Simulation summary

* ScGe3 (Cmcm): r2SCAN V/N 18.5 A^3/atom
* Ba₃Ga₅ (P6₃/mmc): r2SCAN ⟨V_Bader⟩(Ba) 29.7 Å3, ⟨V_Bader⟩(Ga) 26.5 Å3